[PBEsol] Pd2 Ti1 Zn1 (P4/mmm, no. 123): bulk modulus B = 169 GPa
[PBEsol] Ga1 In2 N5 Y2 (R-3m, no. 166): bulk modulus B = 178 GPa